Computed values

Formula	Space group	System	Theory	Remark	Result	expt.
B20 CoSi	-	-3% (110) biaxial strain	N12	-	calculated band gap 0.0 eV	-
SrZnSn	P-6m2, hexagonal	lattice fixed to that of SrAgSn	r2SCAN meta-GGA	-	mean nearest-neighbour distance 3.044 angstrom; average Zn-site bond length (3 nearest neighbors) 2.833 angstrom	-
Li6UO6	R-3m, rhombohedral	(0001) in-plane biaxial strain of +3%, no out-of-plane cell relaxation	r2SCAN+D4	-	lowest optical phonon frequency at Γ (imaginary shown as negative) 84.44 cm⁻¹; mean electronic dielectric constant ε∞ 3.014; isotropically averaged refractive index n(λ → ∞) 1.736; birefringence Δn (ne − no) -0.076	-
CsLaSn2O6	P4/mmm, tetragonal	[001] axis strained uniaxially by -0.5%	PBE0@PBE	-	calculated minimum direct band gap 3.694 eV	-
TiP	I41md, tetragonal	-	r2SCAN meta-GGA	-	crystal density 4.182 g/cm^3; mean nearest-neighbour distance 2.512 angstrom; unit-cell parameter a 3.304 angstrom; c lattice constant 11.47 angstrom; average Ti-site bond length (6 nearest neighbors) 2.525 angstrom	TiP (hexagonal, P63/mmc): density 4.08 g/cm³ (298 K)
AlSiTaO6	P42nm, tetragonal	-	BLYP	-	calculated minimum direct band gap 2.446 eV	-
Ta2W2Co	I4/mmm, tetragonal	-	DFT (PBEsol)	not the ground state	C13 174.5 GPa; C33 334.9 GPa; C44 86.67 GPa; largest local magnetic moment (spin contribution) 0.586 μB; Poisson's ratio (Voigt–Reuss–Hill average) 0.343; polycrystalline longitudinal sound velocity 4.622 km/s	-
AsPTe2S4	P1	-	r2SCAN meta-GGA	doubtful	electron band mass 0.34 m₀	-